First-principles data

Formula  System  Functional  Remark  E_B(Rh 3d5/2) (E_F = 0, calibrated to one experimental line) [eV]  Binding energy offset of the rhodium 3d5/2 photoemission peak from the substrate's own peak [eV]  Initial-state contribution to the Rh 3d5/2 core-level shift relative to the substrate peak [eV]  Final-state term of ΔE_B(Rh 3d5/2) relative to the substrate peak [eV]
bare (111)-oriented rhodium surface  surface Rh atom (bonded to 9 Rh, and to W of the adsorbate; 0.2 Å above the adsorbate-free surface's top heavy atom) beside intact adsorbed WCl6, at a coverage of 1.01/nm²  r²SCAN ΔSCF on r²SCAN+rVV10 geometries  its lab check passed, but had no case like this; at best metastable, as a reacted form is lower  306.87  -0.35  -0.63  0.28